Calculations on Ta2RuNiSi2 [R3m] with DFT (PBEsol) yield a B0 of 204 GPa. With DFT (PBEsol), we obtain for CrPd3Pt [Cm] a B0 of 199 GPa. Calculations on Sc7Ge2Te2 [Imm2] with PET-OMat-S (machine-learned potential) yield a B0 of 71 GPa. With r2SCAN+rVV10, we obtain for ordered GeTe0.75Se0.25 [Pm-3m] a B0 of 56 GPa.